DFT results

Formula & Symmetry & Case & Method & Remark & Result \\
\hline
IrAl$_{3}$ & P6$_{3}$/mmc & - & LDA (VWN) & - & density of states within about 0.4 eV of the Fermi energy 0.229 states/eV per atom \\
FeCo$_{3}$Ga$_{4}$ & P4/mmm & - & HSE06 & - & density of states within about 0.4 eV of the Fermi energy 0.294 states/eV per atom; spin polarization around the Fermi energy -24.76 %; largest single-site spin moment (m$_{max}$) 3.118 Bohr magnetons \\
Pt$_{5}$Ni$_{3}$Si$_{8}$ & Pm & neutral Si vacancy (site 6 of 8), 32-atom cell & optB88-vdW & - & density of states within about 0.4 eV of the Fermi energy 0.269 states/eV per atom \\
zirconium disilicide & P2$_{1}$/m & - & rSCAN & - & density of states within about 0.4 eV of the Fermi energy 0.269 states/eV per atom \\
ThCd2 & P6/mmm & In substituting for Cd, 4.17% In & PBEsol & - & density of states within about 0.4 eV of the Fermi energy 0.694 states/eV per atom \\
cobalt monoselenide & P$\bar{3}$m1 & P substitutional on Se, 1 in 18 & HSE06 & - & density of states within about 0.4 eV of the Fermi energy 0.635 states/eV per atom \\
Sc4AsSb3 & Cmmm & neutral H interstitial, 32-atom cell & HSE06 & doubtful: the average over energy may be far from the value at the Fermi level itself, and can even change the other way & density of states within about 0.4 eV of the Fermi energy 0.134 states/eV per atom \\
MgAu$_{14}$Al & P4/mmm & Pt substitutional on Au (site 4 of 5), 1 in 28 & GAM & - & density of states within about 0.4 eV of the Fermi energy 0.323 states/eV per atom \\
B2 CoAl & Pm-3m & - & PBEsol & - & density of states within about 0.4 eV of the Fermi energy 0.496 states/eV per atom \\
Sr$_{4}$GaSi$_{3}$ & Pmm2 & Pb substitutional on Ga, 1 in 4 & r2SCAN & doubtful: the average over energy may be far from the value at the Fermi level itself, and can even change the other way & density of states within about 0.4 eV of the Fermi energy 0.305 states/eV per atom \\
manganese monoboride & I4$_{1}$/amd & - & PBEsol & - & density of states within about 0.4 eV of the Fermi energy 0.751 states/eV per atom; spin polarization around the Fermi energy 26.63 %; largest single-site spin moment (m$_{max}$) 1.478 Bohr magnetons \\
BaRh$_{3}$Ge$_{2}$ & Imma & neutral Ge vacancy, 36-atom cell & HSE06 & - & density of states within about 0.4 eV of the Fermi energy 0.339 states/eV per atom \\
Ca3Au8Sn3 & P-1 & - & r2SCAN & - & density of states within about 0.4 eV of the Fermi energy 0.362 states/eV per atom \\
Ca$_{2}$Pd$_{3}$Sb$_{2}$ & C2/m & neutral Sb vacancy, 28-atom cell & PBEsol & - & density of states within about 0.4 eV of the Fermi energy 0.432 states/eV per atom \\
Nb2CuSn & P4/mmm & neutral Sn vacancy, 32-atom cell & PBEsol+SOC & - & density of states within about 0.4 eV of the Fermi energy 0.616 states/eV per atom \\
gold & C2/m & - & LDA & doubtful & density of states within about 0.4 eV of the Fermi energy 0.248 states/eV per atom \\
Y$_{7}$Pt$_{3}$ & P6$_{3}$mc & neutral H interstitial defect, 40-atom cell & HSE06 & doubtful: the cells may differ in a second way, such as a distortion that only some of them made, so their differences needn't come from the stated change & density of states within about 0.4 eV of the Fermi energy 0.997 states/eV per atom \\
Ti$_{5}$Mo$_{2}$C$_{7}$ & R$\bar{3}$m & Si substitutional on C (site 4 of 4), 4.76% Si & PBEsol & - & density of states within about 0.4 eV of the Fermi energy 0.325 states/eV per atom \\
Ti$_{2}$NbCN$_{2}$ & I4mm & neutral Ti vacancy (next to 1 C and 5 N), 54-atom cell & r²SCAN+rVV10 & - & density of states within about 0.4 eV of the Fermi energy 0.319 states/eV per atom \\
Ru$_{2}$Rh$_{3}$Co$_{5}$ & P3m1 & Ni substitutional on Ru (site 2 of 2), 25% Ni & HSE06 & - & density of states within about 0.4 eV of the Fermi energy 0.534 states/eV per atom; spin polarization around the Fermi energy -19.54 %; net spin magnetic moment per cell 27.08 Bohr magnetons; largest single-site spin moment (m$_{max}$) 2.314 Bohr magnetons \\
Mg2Y3Au3Zn & Cm & neutral Au vacancy (next to 2 Mg, 6 Y and 1 Zn), 27-atom cell & r2SCAN & - & density of states within about 0.4 eV of the Fermi energy 0.677 states/eV per atom \\
TaCuAl$_{6}$ & P4/mmm & - & optB88-vdW & - & density of states within about 0.4 eV of the Fermi energy 0.498 states/eV per atom \\
ordered La$_{4}$Si$_{0.5}$Ge$_{2.5}$ & I$\bar{4}$ & - & LDA & - & density of states within about 0.4 eV of the Fermi energy 0.586 states/eV per atom \\
1T-TiSe2 & P-3m1 & Au substituting for Ti, 1 in 9 & HSE06+D3(BJ) & - & density of states within about 0.4 eV of the Fermi energy 0.213 states/eV per atom \\
Hf$_{2}$Pd$_{9}$Bi & P4/mmm & - & r²SCAN+SOC & - & density of states within about 0.4 eV of the Fermi energy 0.298 states/eV per atom \\
TaW3S4Se4 & Cm & - & r²SCAN+D3(BJ)-ATM+SOC & - & density of states within about 0.4 eV of the Fermi energy 0.243 states/eV per atom \\
Ba2Ca4Bi3F2 & I4/mmm & - & r²SCAN+SOC & - & density of states within about 0.4 eV of the Fermi energy 0.530 states/eV per atom \\
Hf5TiN6 & P2/m & Cl substituting for N (site 4 of 4), 1 in 12 & HSE06 & - & density of states within about 0.4 eV of the Fermi energy 0.266 states/eV per atom \\
SrMg$_{6}$Zn$_{4}$ & P$\bar{6}$m2 & - & r²SCAN+SOC & doubtful & density of states within about 0.4 eV of the Fermi energy 0.340 states/eV per atom \\
titanium monosulphide & P6$_{3}$/mmc & B substitutional on S, 1 in 18 & HISS & - & density of states within about 0.4 eV of the Fermi energy 0.316 states/eV per atom \\
SrAg$_{9}$Zn$_{3}$ & P$\bar{1}$ & neutral Ag vacancy (14-fold site), 26-atom cell & PBEsol & - & density of states within about 0.4 eV of the Fermi energy 0.336 states/eV per atom \\
damiaoite (PtIn$_{2}$) & - & Ga substitutional on In, 3.85% Ga & optB88-vdW & - & density of states within about 0.4 eV of the Fermi energy 0.385 states/eV per atom \\